Relaxed structures from a DFT study of C2 adsorbed on Si-terminated CoSi2(111) precovered with 16.1 Si per nm²

They can include metastable forms and reference structures, such as a clean host or a free molecule. Learned potentials proposed many of the starting structures, and made any amorphous part.

A slab (C2Co36Si90), relaxed in rev-vdW-DF2 with the first 54 atoms held:
128
Lattice="11.3475 0 0 -5.6737 9.8272 0 0 0 27.5" pbc="T T F"
Si 0 2.184 6
Si 3.783 2.184 6
Si 7.565 2.184 6
Si -1.891 5.46 6
Si 1.891 5.46 6
Si 5.674 5.46 6
Si -3.782 8.735 6
Si 0 8.735 6
Si 3.783 8.735 6
Co 1.891 1.092 6.772
Co 5.674 1.092 6.772
Co 9.456 1.092 6.772
Co 0 4.368 6.772
Co 3.783 4.368 6.772
Co 7.565 4.368 6.772
Co -1.891 7.643 6.772
Co 1.891 7.643 6.772
Co 5.674 7.643 6.772
Si 0 0 7.544
Si 3.783 0 7.544
Si 7.565 0 7.544
Si -1.891 3.276 7.544
Si 1.891 3.276 7.544
Si 5.674 3.276 7.544
Si -3.783 6.552 7.544
Si 0 6.552 7.544
Si 3.783 6.552 7.544
Si 1.891 1.092 9.088
Si 5.674 1.092 9.088
Si 9.456 1.092 9.088
Si 0 4.368 9.088
Si 3.783 4.368 9.088
Si 7.565 4.368 9.088
Si -1.891 7.643 9.088
Si 1.891 7.643 9.088
Si 5.674 7.643 9.088
Co 0 0 9.861
Co 3.783 0 9.861
Co 7.565 0 9.861
Co -1.891 3.276 9.861
Co 1.891 3.276 9.861
Co 5.674 3.276 9.861
Co -3.783 6.552 9.861
Co 0 6.552 9.861
Co 3.783 6.552 9.861
Si 0 2.184 10.633
Si 3.783 2.184 10.633
Si 7.565 2.184 10.633
Si -1.891 5.46 10.633
Si 1.891 5.46 10.633
Si 5.674 5.46 10.633
Si -3.782 8.735 10.633
Si 0 8.735 10.633
Si 3.783 8.735 10.633
Si 1.922 3.248 12.187
Si -1.87 3.259 12.185
Si 5.703 3.26 12.186
Si -3.763 6.539 12.18
Si 0.019 6.545 12.183
Si 3.807 6.54 12.183
Si -5.646 9.813 12.181
Si -1.871 9.819 12.179
Si 1.912 9.824 12.185
Co 0.017 2.162 12.948
Co -1.876 5.447 12.939
Co 1.911 5.439 12.93
Co 5.693 5.449 12.948
Co -3.761 8.725 12.943
Co 0.016 8.741 12.948
Co 3.803 8.735 12.935
Co 3.821 2.164 12.974
Co 7.59 2.175 12.964
Si 1.914 1.084 13.713
Si 9.474 1.084 13.74
Si 0.014 4.354 13.693
Si 3.801 4.357 13.711
Si 7.576 4.366 13.725
Si -1.876 7.637 13.701
Si 1.906 7.631 13.672
Si 5.689 7.639 13.7
Si 5.701 1.087 13.759
Si 0.019 2.164 15.242
Si 1.901 5.429 15.219
Si -1.889 5.459 15.23
Si 5.683 5.457 15.245
Si -3.765 8.734 15.232
Si -0.006 8.74 15.239
Si 3.794 8.728 15.219
Si 3.833 2.165 15.281
Si 7.585 2.194 15.258
Co 0.008 4.355 16.024
Co -1.89 7.637 16.05
Co 1.885 7.613 15.98
Co 5.676 7.645 16.041
Co 1.915 1.085 16.057
Co 9.477 1.088 16.136
Co 3.793 4.358 16.054
Co 7.58 4.37 16.087
Co 5.754 1.085 16.168
Si -1.877 3.291 16.73
Si -0.009 6.527 16.735
Si 3.771 6.555 16.738
Si 1.923 9.743 16.712
Si 3.811 0 16.78
Si 1.892 3.277 16.769
Si 5.672 3.305 16.815
Si -3.784 6.584 16.774
Si -5.615 9.812 16.769
Si -0.107 4.323 18.347
Si 1.768 7.616 18.262
Si 9.464 0.798 18.362
Si 1.948 1.139 18.387
Si 3.66 4.473 18.366
Si 7.445 4.567 18.375
Si -1.877 7.697 18.375
Si 5.62 7.711 18.357
Si 5.768 1.329 18.465
C 7.504 1.289 19.317
C 8.506 2.191 19.308
Si 3.903 0.078 19.377
Si 1.804 3.322 19.414
Si -0.038 6.509 19.386
Si -3.829 6.741 19.448
Si 3.702 6.664 19.384
Si 0.07 0.004 19.516
Si 5.543 3.551 19.467
Si -2.068 3.806 19.753
Si 2.361 9.269 19.854

A slab (C2Co36Si90), relaxed in rev-vdW-DF2 with the first 54 atoms held:
128
Lattice="11.3475 0 0 -5.6737 9.8272 0 0 0 27.5" pbc="T T F"
Si 0 2.184 6
Si 3.783 2.184 6
Si 7.565 2.184 6
Si -1.891 5.46 6
Si 1.891 5.46 6
Si 5.674 5.46 6
Si -3.782 8.735 6
Si 0 8.735 6
Si 3.783 8.735 6
Co 1.891 1.092 6.772
Co 5.674 1.092 6.772
Co 9.456 1.092 6.772
Co 0 4.368 6.772
Co 3.783 4.368 6.772
Co 7.565 4.368 6.772
Co -1.891 7.643 6.772
Co 1.891 7.643 6.772
Co 5.674 7.643 6.772
Si 0 0 7.544
Si 3.783 0 7.544
Si 7.565 0 7.544
Si -1.891 3.276 7.544
Si 1.891 3.276 7.544
Si 5.674 3.276 7.544
Si -3.783 6.552 7.544
Si 0 6.552 7.544
Si 3.783 6.552 7.544
Si 1.891 1.092 9.088
Si 5.674 1.092 9.088
Si 9.456 1.092 9.088
Si 0 4.368 9.088
Si 3.783 4.368 9.088
Si 7.565 4.368 9.088
Si -1.891 7.643 9.088
Si 1.891 7.643 9.088
Si 5.674 7.643 9.088
Co 0 0 9.861
Co 3.783 0 9.861
Co 7.565 0 9.861
Co -1.891 3.276 9.861
Co 1.891 3.276 9.861
Co 5.674 3.276 9.861
Co -3.783 6.552 9.861
Co 0 6.552 9.861
Co 3.783 6.552 9.861
Si 0 2.184 10.633
Si 3.783 2.184 10.633
Si 7.565 2.184 10.633
Si -1.891 5.46 10.633
Si 1.891 5.46 10.633
Si 5.674 5.46 10.633
Si -3.782 8.735 10.633
Si 0 8.735 10.633
Si 3.783 8.735 10.633
Si 3.804 -0.001 12.186
Si -1.864 3.261 12.18
Si 1.92 3.264 12.181
Si 5.701 3.261 12.181
Si -3.771 6.535 12.186
Si 0.034 6.532 12.18
Si 3.808 6.533 12.181
Si -5.648 9.813 12.184
Si 1.918 9.812 12.179
Co 0.026 2.171 12.94
Co 7.593 2.168 12.938
Co -1.868 5.448 12.932
Co 0.022 8.722 12.933
Co 3.807 8.72 12.939
Co 3.805 2.193 12.974
Co 1.924 5.441 12.961
Co 5.678 5.436 12.974
Co -3.765 8.726 12.952
Si 1.91 1.085 13.719
Si 5.694 1.081 13.693
Si 9.482 1.078 13.707
Si 0.018 4.358 13.7
Si 7.586 4.356 13.693
Si -1.874 7.634 13.697
Si 1.909 7.634 13.701
Si 5.69 7.631 13.718
Si 3.793 4.362 13.775
Si 0.018 2.17 15.232
Si 7.597 2.166 15.223
Si -1.872 5.452 15.223
Si 0.018 8.723 15.223
Si 3.805 8.728 15.232
Si 3.8 2.194 15.269
Si 5.675 5.441 15.269
Si 1.905 5.452 15.252
Si -3.771 8.73 15.25
Co 5.698 1.069 16.023
Co 0.015 4.356 16.037
Co 7.598 4.359 16.023
Co -1.875 7.635 16.034
Co 1.911 7.638 16.038
Co 1.912 1.094 16.072
Co 9.481 1.078 16.067
Co 5.684 7.626 16.07
Co 3.775 4.374 16.239
Si 5.749 3.233 16.738
Si 0.004 6.551 16.73
Si -1.878 3.261 16.766
Si 1.868 3.259 16.795
Si -3.752 6.542 16.752
Si 3.787 6.583 16.795
Si -5.657 9.818 16.773
Si -1.867 9.807 16.752
Si 1.912 9.824 16.766
Si 5.695 1.082 18.335
Si -0.075 4.397 18.326
Si 7.584 4.356 18.336
Si 1.831 7.694 18.326
Si 1.928 1.049 18.382
Si 9.482 1.078 18.394
Si 3.981 4.251 18.423
Si -1.894 7.646 18.366
Si 5.727 7.634 18.38
Si 7.558 0.02 19.431
Si 5.806 3.199 19.433
Si 9.437 3.273 19.431
Si -3.761 6.52 19.416
Si -0.012 6.56 19.404
Si -5.633 9.804 19.425
Si -1.851 9.824 19.417
Si 1.344 3.007 19.671
Si 3.743 7.168 19.679
C 2.614 4.303 19.862
C 3.259 5.416 19.857
